First-principles data

r²SCAN with semicore states run on low-density amorphous structure of InGaZnO4 at 5.53 grams per cubic centimetre, Ga atom (bonded to 4 O at 1.80 to 1.90 Å) (the higher in coupling of 2 such), quenched structure 1, no defects (remark: such values missed their lab check; a learned potential made the glass) finished: ⁷¹Ga C_Q = 22.4 MHz
HSE06 on r²SCAN geometries run on a-Ga2O3, Ga atom (bonded to 5 O at 1.87 to 2.08 Å), quenched structure 1, no defects (remark: such values missed their lab check; a learned potential made the glass) finished: ⁷¹Ga C_Q = 7.7 MHz
r2SCAN run on amorphous oxide with a metal composition of In:Ga:Zn = 1:3:2, Ga atom (bonded to 4 O; 3.58 Å from the defect) at an O vacancy holding two H (charge 0; as two H on metals; the missing O was bonded to 2 Ga and 1 Zn; nearest metals Ga at 1.7 Å, Zn at 2.0 Å, Ga at 2.0 Å, Ga at 3.1 Å and In at 3.4 Å) (remark: such values missed their lab check; a learned potential made the glass) finished: ⁷¹Ga C_Q = 15.5 MHz, EFG asymmetry parameter η = 0.38
LAK on r²SCAN geometries run on a-In-Ga-O (cation ratio In:Ga = 1:5), Ga atom (bonded to 4 O; 3.65 Å from the defect) at an O vacancy (charge +2; the missing O was bonded to 3 Ga; nearest metals Ga at 2.1 Å, Ga at 2.6 Å, Ga at 2.7 Å, Ga at 3.1 Å and Ga at 3.4 Å) (remark: such values missed their lab check; a learned potential made the glass; includes a lasting rearrangement of the glass) finished: ⁷¹Ga C_Q = -12.2 MHz